DFT results

Formula  System  Method  Remark  Result
Ga-substituted perovskite SrHfO<sub>3</sub> (1 Ga_Hf + 1 H_i per 8 f.u.)  most favorable arrangement found, cell and ions relaxed, space group P1, referred to pseudo-cubic axes a ≤ b ≤ c  PBEsol on r²SCAN+rVV10 geometries  not checked against measurements  mean Born effective charge of Ga along a 3.72 e; mean Born effective charge of Ga along b 3.82 e; mean Born effective charge of Ga along c 3.45 e; mean Born effective charge of O along a -2.68 e; mean Born effective charge of O along b -2.66 e; mean Born effective charge of O along c -2.64 e
rutile TiO2 with 2 Ga for Ti and 1 O vacancy in 8 formula units  lowest arrangement found, (101) film clamped to the lattice of IrO2, space group P1, the ideal rutile cell's axes  PBEsol on r²SCAN+rVV10 geometries  not checked against measurements; for one orientation of the dopants  mean Born effective charge of Ga along a 3.28 e; mean Born effective charge of Ga along b 3.17 e; mean Born effective charge of Ga along c 3.99 e; mean Born effective charge of Ti along a 6.00 e; mean Born effective charge of Ti along b 5.69 e; mean Born effective charge of Ti along c 6.64 e
CaTiO<sub>3</sub> perovskite with 2 Ga on Ti sites and 1 oxygen vacancy per 8 f.u.  min-energy config. found, stress = 0, SG Pm, axes a<sub>pc</sub> ≤ b<sub>pc</sub> ≤ c<sub>pc</sub>  PBEsol on r²SCAN+rVV10 geometries  not checked against measurements  mean Born effective charge of Ga along a 4.16 e; mean Born effective charge of Ga along b 4.23 e; mean Born effective charge of Ga along c 2.15 e; mean Born effective charge of O along a -2.88 e; mean Born effective charge of O along b -2.87 e; mean Born effective charge of O along c -2.87 e
rutile TiO2 with 1 Ga for Ti and 1 Sb for Ti in 8 formula units  lowest arrangement found, stress-free, space group Imm2, the ideal rutile cell's axes a ≤ b  PBEsol on r²SCAN+rVV10 geometries  not checked against measurements  mean Born effective charge of Ga along a 3.86 e; mean Born effective charge of Ga along b 3.86 e; mean Born effective charge of Ga along c 4.04 e; mean Born effective charge of O along a -2.79 e; mean Born effective charge of O along b -2.79 e; mean Born effective charge of O along c -3.27 e